- antifluorite lithium sulphide (Fm3̄m): HSE06 hybrid DFT calculated band gap 4.34 eV
- Rb₂Tl₂PdSn₂Te₉ (Fmmm): HSE06 hybrid DFT calculated band gap 0.58 eV